Relaxed structures from a DFT study of N on Si's site at the Si core of the Frank partial of vacancy type in SiC (P63mc)

They can include metastable forms and reference structures, such as a clean host or a free molecule. Learned potentials proposed many of the starting structures, and made any amorphous part.

The defect in the perfect supercell (C384NSi383, charge -1), relaxed in r2SCAN:
768
Lattice="15.992 -20.1532 0 15.992 20.1532 0 0 0 12.3107" pbc="T T T"
C 16.014 -18.356 0.042
Si 17.766 -17.669 0.018
C 17.769 -15.761 0.01
Si 15.995 -15.134 0.01
C 10.662 -13.231 0.001
C 15.993 -13.239 0.005
C 21.323 -13.231 0.003
Si 14.217 -12.606 0.003
Si 19.545 -12.602 0.003
C 8.883 -10.701 0
C 14.215 -10.708 0.002
C 19.545 -10.706 0.001
Si 10.66 -10.08 0.001
Si 15.991 -10.084 0.002
Si 21.322 -10.08 -0.001
C 10.658 -8.19 0.002
C 15.99 -8.193 0.001
Si 12.435 -7.56 0.002
Si 17.767 -7.561 -0.001
Si 7.095 -7.549 0.003
C 7.088 -5.653 0.008
C 12.434 -5.665 0.002
Si 5.301 -5.022 0.01
Si 10.655 -5.039 0.004
Si 15.99 -5.042 -0.001
C 10.655 -3.15 0.005
C 15.991 -3.152 0
C 5.268 -3.136 0.037
Si 3.451 -2.498 0.034
Si 8.874 -2.519 0.01
Si 14.213 -2.521 0.002
C 3.543 -0.614 0.019
C 8.884 -0.624 0.009
C 14.216 -0.626 0.002
Si 5.322 -0.005 0.014
Si 10.66 -0.002 0.005
Si 15.992 -0.001 0
C 5.33 1.885 0.011
C 10.662 1.887 0.004
C 15.993 1.887 -0.001
C 26.655 1.884 -0.001
Si 7.106 2.516 0.007
Si 12.439 2.519 0.001
Si 28.436 2.507 0.002
C 7.108 4.412 0.004
C 12.439 4.413 -0.001
C 28.431 4.405 0.004
Si 5.329 5.032 0.006
Si 10.662 5.037 0
Si 26.656 5.032 0.001
Si 8.885 7.557 -0.001
Si 24.877 7.557 0
Si 21.316 10.087 0.001
C 21.311 11.979 0.005
Si 16.018 19.98 0.048
Si 15.115 -17.67 1.546
C 15.108 -15.762 1.545
Si 13.332 -15.13 1.542
Si 18.656 -15.128 1.545
C 13.328 -13.237 1.541
C 18.657 -13.235 1.542
Si 11.551 -12.602 1.54
Si 16.88 -12.605 1.542
C 11.549 -10.705 1.54
C 16.88 -10.708 1.54
C 22.211 -10.703 1.538
Si 7.993 -10.074 1.538
Si 13.326 -10.082 1.54
Si 18.656 -10.082 1.539
C 7.99 -8.185 1.539
C 13.325 -8.192 1.54
C 18.656 -8.192 1.538
C 23.987 -8.19 1.532
Si 9.767 -7.557 1.54
Si 15.101 -7.561 1.539
Si 20.433 -7.56 1.535
Si 25.767 -7.556 1.528
C 9.765 -5.662 1.542
C 15.101 -5.666 1.538
C 20.433 -5.665 1.534
C 25.765 -5.663 1.526
Si 7.984 -5.034 1.543
Si 13.323 -5.041 1.54
Si 18.657 -5.042 1.536
Si 23.991 -5.04 1.529
C 13.324 -3.152 1.541
C 18.656 -3.152 1.536
C 23.988 -3.152 1.531
C 29.324 -3.152 1.51
C 7.984 -3.146 1.547
Si 11.546 -2.52 1.543
Si 16.88 -2.521 1.538
Si 22.214 -2.521 1.533
Si 27.557 -2.524 1.52
C 11.55 -0.625 1.543
C 16.881 -0.626 1.538
C 22.212 -0.626 1.535
C 27.546 -0.628 1.533
Si 7.994 -0.001 1.548
Si 13.326 -0.002 1.541
Si 18.658 -0.001 1.537
Si 23.991 -0.003 1.534
Si 29.33 -0.015 1.526
C 7.998 1.888 1.546
C 13.328 1.887 1.54
C 18.658 1.888 1.537
C 23.989 1.887 1.536
C 29.322 1.878 1.54
Si 9.773 2.519 1.542
Si 15.104 2.519 1.538
Si 20.436 2.519 1.536
Si 25.768 2.515 1.537
C 4.442 4.406 1.546
C 9.774 4.414 1.54
C 15.104 4.414 1.536
C 20.434 4.414 1.537
C 25.765 4.411 1.539
Si 7.997 5.037 1.541
Si 13.327 5.039 1.537
Si 18.658 5.04 1.536
Si 23.989 5.037 1.538
C 7.997 6.926 1.539
C 13.327 6.927 1.535
C 18.657 6.928 1.535
C 23.987 6.927 1.538
Si 6.219 7.555 1.54
Si 11.551 7.56 1.535
Si 16.88 7.562 1.534
Si 22.21 7.561 1.537
C 11.55 9.453 1.532
C 16.879 9.455 1.53
C 22.208 9.457 1.537
Si 7.996 10.076 1.535
Si 13.328 10.082 1.529
Si 18.653 10.086 1.532
C 13.328 11.968 1.525
C 18.648 11.973 1.531
Si 15.106 12.615 1.519
Si 20.41 12.626 1.538
C 15.108 14.5 1.511
C 20.391 14.539 1.546
Si 13.337 15.121 1.517
Si 18.583 15.179 1.538
C 2.516 -3.037 1.644
Si 6.198 -2.515 1.557
C 6.219 -0.62 1.553
Si 2.689 -0.025 1.588
C 2.664 1.868 1.56
Si 4.442 2.508 1.552
C 0.969 -0.839 1.677
N 17.22 17.863 2.118
Si 16.026 15.178 3.007
C 16.159 17.115 2.99
Si 14.292 17.653 2.994
C 16.007 -18.286 3.087
Si 17.775 -17.644 3.093
C 17.772 -15.747 3.087
Si 15.994 -15.129 3.082
C 10.661 -13.23 3.078
C 15.992 -13.236 3.081
C 21.323 -13.229 3.079
Si 14.215 -12.604 3.08
Si 19.545 -12.601 3.08
C 8.883 -10.701 3.077
C 14.214 -10.707 3.079
C 19.545 -10.705 3.078
Si 10.66 -10.079 3.078
Si 15.991 -10.083 3.079
Si 21.322 -10.08 3.076
C 10.658 -8.19 3.078
C 15.99 -8.193 3.078
C 21.321 -8.191 3.074
Si 7.099 -7.551 3.078
Si 12.435 -7.56 3.079
Si 17.767 -7.561 3.076
Si 23.1 -7.559 3.071
C 7.097 -5.658 3.08
C 12.435 -5.665 3.079
C 17.767 -5.666 3.075
C 23.098 -5.664 3.069
Si 5.316 -5.022 3.084
Si 10.656 -5.04 3.08
Si 15.99 -5.042 3.077
Si 21.323 -5.041 3.072
Si 26.66 -5.038 3.062
C 10.658 -3.151 3.082
C 15.99 -3.152 3.077
C 21.322 -3.152 3.072
C 26.661 -3.15 3.061
C 5.33 -3.14 3.1
Si 3.547 -2.496 3.123
Si 8.878 -2.519 3.085
Si 14.213 -2.521 3.079
Si 19.546 -2.521 3.075
Si 24.885 -2.521 3.067
C 3.587 -0.611 3.121
C 8.886 -0.624 3.086
C 14.215 -0.626 3.079
C 19.546 -0.626 3.075
C 24.88 -0.626 3.072
C 30.224 -0.615 3.068
Si 0.027 -0.026 3.12
Si 5.346 0.004 3.101
Si 10.661 -0.001 3.083
Si 15.992 -0.001 3.077
Si 21.325 -0.002 3.074
Si 26.661 -0.006 3.069
C 5.339 1.892 3.091
C 10.663 1.888 3.081
C 15.993 1.887 3.077
C 21.323 1.888 3.075
C 26.656 1.885 3.076
Si 7.112 2.521 3.085
Si 12.439 2.519 3.079
Si 17.77 2.52 3.076
Si 23.102 2.518 3.075
Si 28.436 2.51 3.077
C 7.111 4.415 3.082
C 12.44 4.414 3.076
C 17.769 4.414 3.075
C 23.1 4.414 3.076
C 28.432 4.407 3.08
Si 5.331 5.034 3.083
Si 10.663 5.039 3.078
Si 15.993 5.04 3.075
Si 21.323 5.039 3.075
Si 26.656 5.033 3.078
C 10.662 6.928 3.076
C 15.992 6.928 3.073
C 21.322 6.928 3.075
Si 8.886 7.558 3.077
Si 14.216 7.562 3.073
Si 19.545 7.563 3.074
Si 24.876 7.557 3.077
C 8.885 9.452 3.074
C 14.216 9.456 3.069
C 19.543 9.457 3.072
Si 10.664 10.079 3.071
Si 15.992 10.086 3.067
Si 21.317 10.086 3.072
C 10.663 11.966 3.067
C 15.992 11.972 3.06
C 21.314 11.978 3.072
Si 12.442 12.604 3.062
Si 17.764 12.61 3.068
C 12.442 14.493 3.058
C 17.77 14.5 3.079
Si 15.11 -17.647 4.625
C 15.107 -15.749 4.622
Si 13.329 -15.124 4.619
Si 18.658 -15.12 4.624
C 13.327 -13.233 4.619
C 18.657 -13.23 4.62
Si 11.55 -12.6 4.617
Si 16.879 -12.603 4.62
C 11.548 -10.704 4.617
C 16.879 -10.706 4.618
C 22.211 -10.702 4.615
Si 7.993 -10.075 4.615
Si 13.325 -10.082 4.618
Si 18.656 -10.082 4.617
C 7.992 -8.187 4.616
C 13.324 -8.192 4.618
C 18.655 -8.192 4.615
C 23.988 -8.189 4.61
Si 9.768 -7.558 4.617
Si 15.101 -7.561 4.617
Si 20.433 -7.56 4.613
Si 25.767 -7.556 4.605
C 9.769 -5.663 4.619
C 15.101 -5.666 4.616
C 20.432 -5.665 4.611
C 25.766 -5.663 4.601
Si 7.99 -5.037 4.62
Si 13.323 -5.042 4.618
Si 18.656 -5.042 4.614
Si 23.991 -5.04 4.606
C 13.325 -3.152 4.619
C 18.655 -3.152 4.614
C 23.99 -3.151 4.605
C 7.998 -3.15 4.627
C 29.374 -3.139 4.563
Si 6.222 -2.516 4.633
Si 11.547 -2.521 4.621
Si 16.879 -2.521 4.616
Si 22.214 -2.521 4.61
Si 27.574 -2.52 4.585
C 6.233 -0.621 4.637
C 11.55 -0.625 4.622
C 16.88 -0.626 4.616
C 22.213 -0.626 4.612
C 27.551 -0.626 4.607
Si 2.678 0.006 4.644
Si 8.002 0 4.629
Si 13.326 -0.002 4.619
Si 18.658 -0.001 4.614
Si 23.992 -0.003 4.61
Si 29.331 -0.008 4.61
C 2.673 1.894 4.635
C 8.001 1.89 4.624
C 13.328 1.887 4.617
C 18.658 1.888 4.614
C 23.99 1.887 4.613
C 29.324 1.883 4.617
Si 4.447 2.52 4.629
Si 9.775 2.52 4.621
Si 15.104 2.519 4.615
Si 20.436 2.519 4.614
Si 25.769 2.515 4.614
C 4.445 4.415 4.624
C 9.775 4.415 4.617
C 15.104 4.414 4.614
C 20.435 4.415 4.614
C 25.766 4.412 4.617
Si 7.998 5.038 4.619
Si 13.328 5.04 4.614
Si 18.658 5.04 4.614
Si 23.989 5.037 4.615
C 7.997 6.927 4.617
C 13.328 6.928 4.612
C 18.657 6.929 4.612
C 23.987 6.927 4.615
Si 6.219 7.556 4.618
Si 11.552 7.561 4.613
Si 16.88 7.562 4.611
Si 22.21 7.561 4.614
C 11.553 9.456 4.61
C 16.879 9.456 4.607
C 22.208 9.457 4.612
Si 7.997 10.076 4.613
Si 13.332 10.086 4.607
Si 18.655 10.084 4.61
C 13.335 11.977 4.601
C 18.655 11.972 4.609
Si 15.114 12.625 4.589
Si 20.43 12.604 4.616
C 15.127 14.537 4.57
C 20.434 14.495 4.623
Si 13.345 15.129 4.584
Si 18.659 15.126 4.622
Si 16.919 17.656 4.622
C 2.687 -3.147 4.654
C 0.907 -0.612 4.662
Si 23.1 -7.558 6.148
C 23.098 -5.664 6.145
Si 21.323 -5.041 6.149
Si 26.662 -5.038 6.135
C 21.321 -3.152 6.148
C 26.669 -3.15 6.128
Si 24.887 -2.521 6.139
C 24.881 -0.626 6.148
Si 26.661 -0.006 6.148
C 15.992 6.927 6.15
Si 14.216 7.561 6.15
C 14.215 9.455 6.146
C 19.544 9.455 6.15
Si 10.664 10.079 6.149
Si 15.991 10.086 6.143
C 10.664 11.967 6.144
C 15.99 11.975 6.136
Si 12.444 12.604 6.138
Si 17.767 12.604 6.149
C 12.446 14.497 6.126
Si 15.997 15.13 6.135
C 16.006 17.011 6.138
Si 14.234 17.634 6.132
C 15.995 -18.264 6.17
Si 17.771 -17.636 6.17
C 17.771 -15.74 6.164
Si 15.992 -15.124 6.163
C 10.661 -13.229 6.156
C 15.991 -13.233 6.16
C 21.323 -13.228 6.158
Si 14.214 -12.602 6.158
Si 19.545 -12.6 6.159
C 8.882 -10.701 6.155
C 14.213 -10.706 6.157
C 19.545 -10.704 6.156
Si 10.659 -10.079 6.156
Si 15.99 -10.083 6.157
Si 21.322 -10.079 6.154
C 10.658 -8.19 6.157
C 15.99 -8.193 6.156
C 21.321 -8.191 6.152
Si 7.103 -7.555 6.157
Si 12.435 -7.561 6.157
Si 17.767 -7.561 6.154
C 7.106 -5.662 6.16
C 12.435 -5.665 6.157
C 17.767 -5.666 6.153
Si 5.328 -5.035 6.163
Si 10.657 -5.041 6.159
Si 15.99 -5.042 6.155
C 10.661 -3.152 6.162
C 15.99 -3.153 6.155
C 5.34 -3.148 6.174
Si 3.563 -2.519 6.181
Si 8.883 -2.52 6.166
Si 14.212 -2.521 6.158
Si 19.546 -2.521 6.151
C 3.565 -0.622 6.179
C 8.889 -0.624 6.167
C 14.215 -0.626 6.158
C 19.546 -0.626 6.152
C 30.214 -0.624 6.153
Si 0.008 0 6.179
Si 5.337 0 6.173
Si 10.663 -0.001 6.162
Si 15.992 -0.002 6.155
Si 21.324 -0.002 6.151
C 5.336 1.89 6.167
C 10.664 1.888 6.159
C 15.993 1.887 6.154
C 21.324 1.888 6.152
C 26.657 1.885 6.153
Si 7.11 2.519 6.163
Si 12.44 2.519 6.156
Si 17.77 2.52 6.153
Si 23.102 2.518 6.152
Si 28.436 2.512 6.157
C 7.11 4.414 6.159
C 12.44 4.414 6.154
C 17.77 4.414 6.152
C 23.1 4.414 6.154
C 28.432 4.409 6.158
Si 5.332 5.037 6.162
Si 10.663 5.039 6.155
Si 15.993 5.04 6.152
Si 21.324 5.039 6.153
Si 26.656 5.033 6.156
C 10.662 6.927 6.152
C 21.323 6.928 6.153
Si 8.885 7.558 6.154
Si 19.545 7.561 6.151
Si 24.876 7.557 6.155
C 8.885 9.453 6.152
Si 21.32 10.08 6.153
C 21.32 11.967 6.154
C 17.77 14.494 6.154
Si 15.106 -17.642 7.709
C 15.104 -15.745 7.704
Si 13.328 -15.123 7.699
Si 18.657 -15.121 7.703
C 13.326 -13.232 7.697
C 18.657 -13.231 7.699
Si 11.55 -12.6 7.696
Si 16.879 -12.605 7.7
C 11.548 -10.704 7.695
C 16.879 -10.707 7.697
C 22.211 -10.703 7.693
Si 7.993 -10.076 7.695
Si 13.325 -10.082 7.696
Si 18.656 -10.082 7.695
C 7.993 -8.188 7.696
C 13.324 -8.192 7.696
C 18.656 -8.192 7.693
C 23.987 -8.189 7.686
Si 9.769 -7.558 7.697
Si 15.101 -7.561 7.695
Si 20.433 -7.56 7.691
Si 25.766 -7.556 7.682
C 9.77 -5.664 7.698
C 15.101 -5.666 7.695
C 20.433 -5.665 7.689
C 25.765 -5.663 7.675
Si 7.991 -5.039 7.701
Si 13.323 -5.042 7.697
Si 18.656 -5.042 7.691
Si 23.99 -5.04 7.681
C 7.996 -3.15 7.706
C 13.324 -3.152 7.698
C 18.656 -3.152 7.691
C 23.987 -3.151 7.677
C 29.318 -3.151 7.664
C 2.669 -3.149 7.705
Si 6.218 -2.519 7.713
Si 11.546 -2.521 7.701
Si 16.88 -2.521 7.693
Si 22.213 -2.521 7.684
Si 27.547 -2.523 7.676
C 0.894 -0.626 7.708
C 6.224 -0.624 7.711
C 11.551 -0.626 7.701
C 16.881 -0.626 7.694
C 22.212 -0.625 7.689
C 27.544 -0.627 7.687
Si 2.667 -0.005 7.712
Si 7.997 -0.002 7.705
Si 13.327 -0.002 7.697
Si 18.658 -0.001 7.692
Si 23.991 -0.003 7.688
Si 29.325 -0.01 7.694
C 2.668 1.887 7.707
C 7.999 1.888 7.702
C 13.328 1.887 7.695
C 18.658 1.888 7.692
C 23.99 1.887 7.691
C 29.321 1.882 7.697
Si 4.443 2.517 7.705
Si 9.774 2.519 7.698
Si 15.104 2.519 7.693
Si 20.436 2.519 7.691
Si 25.77 2.515 7.693
C 4.444 4.413 7.7
C 9.774 4.414 7.695
C 15.104 4.414 7.692
C 20.435 4.415 7.692
C 25.766 4.411 7.694
Si 7.997 5.037 7.697
Si 13.328 5.039 7.692
Si 18.658 5.04 7.691
Si 23.99 5.037 7.693
C 7.997 6.926 7.694
C 13.327 6.926 7.689
C 18.657 6.928 7.69
C 23.988 6.926 7.694
Si 6.219 7.556 7.696
Si 11.55 7.559 7.691
Si 16.88 7.561 7.687
Si 22.21 7.559 7.693
C 11.549 9.452 7.688
C 16.879 9.454 7.683
C 22.209 9.454 7.693
Si 7.996 10.076 7.69
Si 13.327 10.079 7.685
Si 18.655 10.081 7.688
C 13.325 11.964 7.679
C 18.655 11.967 7.688
Si 15.103 12.601 7.678
Si 20.43 12.6 7.694
C 15.102 14.489 7.665
C 20.432 14.492 7.698
Si 13.328 15.116 7.672
Si 18.652 15.119 7.698
Si 16.879 17.63 7.684
C 15.995 -18.279 9.246
Si 17.769 -17.645 9.247
C 17.77 -15.747 9.241
Si 15.992 -15.133 9.246
C 10.661 -13.23 9.234
C 15.991 -13.238 9.24
C 21.323 -13.23 9.236
Si 14.215 -12.605 9.237
Si 19.545 -12.602 9.238
C 8.882 -10.701 9.234
C 14.214 -10.707 9.235
C 19.545 -10.705 9.235
Si 10.659 -10.08 9.235
Si 15.991 -10.083 9.235
Si 21.322 -10.08 9.232
C 10.658 -8.19 9.236
C 15.99 -8.193 9.234
C 21.322 -8.191 9.229
Si 7.101 -7.555 9.235
Si 12.434 -7.56 9.235
Si 17.767 -7.561 9.232
Si 23.1 -7.558 9.226
C 7.102 -5.661 9.238
C 12.434 -5.665 9.236
C 17.767 -5.666 9.231
C 23.099 -5.664 9.222
Si 5.321 -5.036 9.241
Si 10.655 -5.04 9.239
Si 15.99 -5.042 9.233
Si 21.324 -5.041 9.226
Si 26.653 -5.039 9.214
C 10.655 -3.151 9.242
C 15.991 -3.153 9.233
C 21.323 -3.152 9.226
C 26.639 -3.152 9.207
C 5.323 -3.148 9.248
Si 8.873 -2.52 9.248
Si 14.213 -2.521 9.236
Si 19.547 -2.521 9.229
Si 24.874 -2.521 9.218
C 3.555 -0.626 9.25
C 8.884 -0.625 9.245
C 14.216 -0.626 9.236
C 19.546 -0.626 9.23
C 24.875 -0.626 9.226
C 30.208 -0.635 9.23
Si 5.327 -0.003 9.247
Si 10.66 -0.002 9.24
Si 15.992 -0.002 9.233
Si 21.325 -0.002 9.229
Si 26.657 -0.006 9.228
C 5.332 1.887 9.243
C 10.662 1.887 9.237
C 15.993 1.887 9.232
C 21.324 1.887 9.23
C 26.656 1.885 9.232
Si 7.107 2.517 9.24
Si 12.439 2.519 9.234
Si 17.77 2.519 9.231
Si 23.102 2.518 9.23
Si 28.438 2.508 9.239
C 7.109 4.413 9.237
C 12.439 4.413 9.232
C 17.77 4.414 9.23
C 23.1 4.413 9.232
C 28.433 4.406 9.238
Si 5.33 5.034 9.239
Si 10.662 5.037 9.233
Si 15.993 5.039 9.23
Si 21.324 5.039 9.231
Si 26.657 5.032 9.235
C 10.661 6.925 9.23
C 15.992 6.927 9.228
C 21.322 6.928 9.232
Si 8.884 7.557 9.232
Si 14.215 7.559 9.228
Si 19.545 7.561 9.23
Si 24.876 7.557 9.233
C 8.883 9.451 9.229
C 14.214 9.451 9.224
C 19.543 9.455 9.229
Si 10.661 10.076 9.226
Si 15.991 10.078 9.222
Si 21.319 10.081 9.232
C 10.658 11.963 9.222
C 15.99 11.958 9.215
C 21.318 11.967 9.234
Si 12.437 12.596 9.218
Si 17.763 12.601 9.227
C 12.43 14.486 9.207
C 17.762 14.491 9.229
Si 15.979 15.116 9.216
C 15.989 16.997 9.184
Si 14.214 17.618 9.217
Si 3.539 -2.522 9.253
Si 15.996 20.132 9.251
C 29.278 -3.157 10.732
Si 27.533 -2.528 10.747
Si 15.095 12.595 10.75
C 15.087 14.46 10.735
Si 13.326 15.115 10.745
Si 15.118 -17.685 10.802
C 15.11 -15.771 10.789
Si 13.333 -15.133 10.779
Si 18.655 -15.129 10.782
C 13.329 -13.239 10.775
C 18.657 -13.236 10.777
Si 11.552 -12.603 10.773
Si 16.88 -12.606 10.777
C 11.549 -10.706 10.773
C 16.88 -10.708 10.774
C 22.21 -10.704 10.771
Si 7.992 -10.074 10.773
Si 13.326 -10.083 10.774
Si 18.656 -10.082 10.773
C 7.99 -8.185 10.776
C 13.324 -8.192 10.774
C 18.656 -8.192 10.771
C 23.987 -8.19 10.765
Si 9.766 -7.557 10.775
Si 15.101 -7.561 10.773
Si 20.434 -7.56 10.768
Si 25.766 -7.557 10.761
C 9.764 -5.662 10.777
C 15.101 -5.666 10.772
C 20.433 -5.665 10.766
C 25.764 -5.664 10.757
Si 7.982 -5.036 10.781
Si 13.323 -5.041 10.774
Si 18.657 -5.041 10.769
Si 23.99 -5.04 10.762
C 2.645 -3.151 10.776
C 13.324 -3.152 10.775
C 18.657 -3.152 10.769
C 23.986 -3.151 10.761
C 7.975 -3.148 10.789
Si 6.185 -2.517 10.798
Si 11.546 -2.52 10.778
Si 16.88 -2.521 10.771
Si 22.212 -2.521 10.765
C 0.893 -0.657 10.771
C 6.214 -0.624 10.787
C 11.55 -0.625 10.777
C 16.881 -0.626 10.771
C 22.211 -0.626 10.768
C 27.538 -0.63 10.764
Si 2.652 -0.013 10.785
Si 7.991 -0.003 10.783
Si 13.326 -0.002 10.774
Si 18.658 -0.002 10.77
Si 23.991 -0.003 10.767
Si 29.326 -0.022 10.775
C 2.665 1.879 10.783
C 7.996 1.887 10.779
C 13.328 1.887 10.773
C 18.658 1.888 10.77
C 23.989 1.886 10.769
C 29.323 1.872 10.778
Si 4.439 2.512 10.782
Si 9.772 2.518 10.776
Si 15.104 2.519 10.771
Si 20.436 2.519 10.769
Si 25.769 2.514 10.771
C 4.442 4.409 10.778
C 9.774 4.413 10.773
C 15.104 4.414 10.769
C 20.435 4.414 10.77
C 25.765 4.411 10.772
Si 7.996 5.036 10.775
Si 13.327 5.038 10.77
Si 18.658 5.04 10.769
Si 23.989 5.037 10.771
C 7.996 6.925 10.772
C 13.327 6.926 10.768
C 18.657 6.928 10.769
C 23.987 6.926 10.772
Si 6.219 7.554 10.774
Si 11.549 7.557 10.769
Si 16.88 7.561 10.767
Si 22.21 7.561 10.771
C 11.547 9.449 10.765
C 16.878 9.453 10.763
C 22.207 9.457 10.773
Si 7.996 10.075 10.768
Si 13.324 10.076 10.763
Si 18.653 10.084 10.767
C 13.319 11.956 10.757
C 18.651 11.969 10.768
Si 20.424 12.605 10.772
C 20.424 14.495 10.776
Si 18.64 15.123 10.776
Si 16.834 17.592 10.78
C 15.905 16.959 12.164
C 21.321 -8.191 12.307
Si 23.1 -7.559 12.304
C 17.767 -5.666 12.308
C 23.099 -5.664 12.302
Si 21.323 -5.041 12.305
Si 26.658 -5.039 12.296
C 21.322 -3.152 12.305
C 26.65 -3.152 12.296
Si 19.547 -2.521 12.308
Si 24.88 -2.522 12.301
C 30.199 -0.657 12.307
C 19.546 -0.626 12.308
C 24.877 -0.626 12.305
Si 21.324 -0.002 12.307
Si 26.659 -0.008 12.304
C 21.323 1.887 12.308
Si 17.77 2.519 12.309
Si 23.102 2.518 12.308
C 17.77 4.414 12.308
C 23.1 4.414 12.309
Si 15.993 5.04 12.308
Si 21.323 5.039 12.309
C 10.662 6.925 12.309
C 15.992 6.927 12.306
C 21.322 6.928 12.309
Si 14.215 7.56 12.306
Si 19.545 7.562 12.307
C 8.884 9.451 12.307
C 14.214 9.451 12.302
C 19.543 9.456 12.306
Si 10.662 10.077 12.304
Si 15.99 10.083 12.301
C 10.66 11.964 12.3
C 15.986 11.965 12.294
Si 12.44 12.599 12.296
Si 17.756 12.615 12.304
C 12.438 14.489 12.292
C 17.748 14.502 12.305
Si 15.97 15.174 12.269
Si 14.241 17.591 12.267
